Calculated properties

| Formula | Space group | Method | Volume [Å³ per atom] |
|---|---|---|---|
| InAlBP3 | P3m1 | PET-OMAD-S (machine-learned potential) | 18.8 |
| Zn2ZrF8 | C2/m | DFT (r2SCAN) | 12.7 |
| HfZr2Sc3CoBi2 | Amm2 | MACE-MPA-0 (machine-learned potential) | 22.0 |
| ZnCdHg3STe4 | Cm | DFT (r2SCAN) | 32.0 |
| ruthenium iridium oxide (RuIrO4) | I41md | r2SCAN+rVV10 | 10.4 |
| intermetallic Co3OsGa | Cm | optPBE-vdW | 12.0 |
| IrAsTe | P213 | vdW-DF2 | 22.7 |
| ScInSe3 | Cmc21 | PET-MAD-S 1.6+D3(BJ) (machine-learned potential) | 25.4 |
| platinum silver oxide (PtAgO2) | P2/m | DFT (PBEsol) | 13.4 |
| LaNiGeN | P4/nmm | r2SCAN+rVV10 | 15.9 |
| Ba2Mg2SiGe | Pmc21 | revM06 | 28.0 |
| Mg6Zn2SeS5Te2 | Fmm2 | DFT (r2SCAN) | 24.5 |
| intermetallic Ta2MnFe7Cd2 | Pm | MACE-MPA-0 (machine-learned potential) | 13.6 |
| Fe2CoAuN | P4/mmm | DFT (r2SCAN) | 11.6 |
| tin silicide (Sn3Si2) | Imma | SOGGA | 27.9 |
| intermetallic WPt | Pmma | PET-OMAD-S (machine-learned potential) | 15.1 |
| Bi4SeTe5 | C2/m | DFT (PBEsol) | 34.1 |
| lithium calcium arsenide (LiCaAs) | Pnma | DFT (r2SCAN) | 20.5 |
| NbIr2 | I41/amd | DFT (r2SCAN) | 15.3 |
| Mg3SSe2 | Cc | MACE-MPA-0 (machine-learned potential) | 25.9 |
| intermetallic MgSc2In | Pmmm | DFT (r2SCAN) | 22.7 |
| LaCoB2 | Cc | MACE-MPA-0 (machine-learned potential) | 14.6 |
| BaRuIrO6 | P312 | MACE-MPA-0 (machine-learned potential) | 15.8 |
| Ta2MoFe | Fm-3m | PET-OMat-S (machine-learned potential) | 15.6 |